We ran PBE0-D3(BJ) on r2SCAN+rVV10 geometries on the reaction B-N + H2 → B-H + H-N of one molecule with one B-N bond in amorphous sp² network of BN (attack on B bonded to 3 N, cleaving one typical 1.46 Å bond to N that links 3 B, at 119° and 129° to that bond) (remark: the glass is a bond-switching model) and found that its theoretical Γ-point band gap of the cell before the molecule is introduced is 4.03 eV and its theoretical zone-centre energy gap of the cell before the neighbouring molecule reacts is 4.03 eV. We ran PBEsol on HSE06 geometries on P on Si's site next to a vacancy of Si in 4H-SiC (P63mc) (4H polytype, charge -2, spin 1/2, on the hexagonal site of Si and the quasi-cubic site of Si, about C1 symmetry, nucleus: C with 3 Si at 1.78 to 1.79 Å, 3.38 Å from the atom with the most spin) and found that its ¹³C Fermi contact term a is 33.0 MHz, its dipolar ¹³C hyperfine coupling constant T (A∥ = a$_{iso}$ + 2T) is 18.4 MHz and its net spin within the atom's Voronoi cell is 0.208 electrons. We ran transition-state theory on optB88-vdW//r2SCAN+rVV10 on tricarbonyl(trimethylenemethane)ruthenium adsorbed on a full inhibitor layer of butanethiol (bound by BuSH → C4H9S* + ½ H2; 5.7 per nm²) on clean (0001) facet of Ru (A = 1.57 nm² per cell) (remark: not checked against measurements; with estimated vibrations) and found that its decadic logarithm of the molecular desorption rate constant in s⁻¹ at 150 °C is 12.9. We ran HSE06 on polar orthorhombic (Pca21) HfO$_2$ with Be on 3.12% of the cation sites and compensating vacancies on 1.56% of the O sites (stress-free, one Hf$_{31}$BeO$_{63}$ SQS, monodomain, 1 = long axis, 3 = polarization direction with fluorite as the nonpolar reference) (remark: not checked against measurements) and found that its e33 is -1.59 C m⁻², its e31 is -1.86 C m⁻², its e32 is -1.48 C m⁻², its e15 is -0.25 C m⁻² and its e24 is 0.46 C m⁻². We ran PBEsol on wurtzite Al$_{0.75}$Sc$_{0.25}$N co-doped with Ca (8.33% of cation sites) and Ti (8.33% of cation sites) (stress-free, Al$_{28}$Sc$_{12}$Ti$_4$Ca$_4$N$_{48}$ SQS supercell, one configuration) (remark: not checked against measurements) and found that its a lattice parameter is 3.311 angstrom and its c-axis lattice constant is 4.985 angstrom. We ran r2SCAN on an In atom (with a share of the trapped electrons; neighbours O at 2.06, 2.12, 2.12 and 2.42 Å; nearest metal In at 3.03 Å; 1.76 Å from the defect) at an O vacancy (charge 0; the missing O was bonded to 3 In; nearest metals In at 1.8 Å, In at 2.0 Å, In at 2.0 Å, Ga at 3.2 Å and In at 3.6 Å) in amorphous In-Ga-O with In:Ga = 1:1 (remark: not checked against measurements; a learned potential made the glass; with the core hole its sign may differ) and found that its In 1s BE shift (initial state only) vs. mean In BE of the defect-free film is 0.32 eV and its initial-state indium 1s core-electron binding energy minus that of the same atom without the defect is 0.66 eV. We ran HSE06 on a Ga substitutional on Ti (Ga$_{\mathrm{Ti}}$) in rutile TiO$_2$ (P4$_2$/mnm, no. 136) (remark: the host's gap is unsure; not checked against measurements) and found that its (+1/-1) charge transition level above the VBM is 0.42 eV and its (+1/-1) charge transition level below the CBM is 2.99 eV. When an O vacancy (charge +1; the missing O was bonded to 4 Ga; nearest metals Ga at 1.7 Å, Ga at 2.1 Å, Ga at 2.2 Å, Ga at 2.3 Å and Ga at 3.3 Å) in am-Ga$_2$O$_3$ is calculated with LAK on r2SCAN geometries (remark: not checked against measurements; a learned potential made the glass; this form is never the stable one in HSE06), the overall ESR hyperfine broadening from In, Ga and H nuclei (standard deviation σ) is 110.7 mT, the standard deviation of the full EPR spectrum due to In, Ga and H hyperfine splittings excluding the largest-contributing nucleus is 6.9 mT and the spin PR (fraction of the ~180-atom supercell) is 0.030.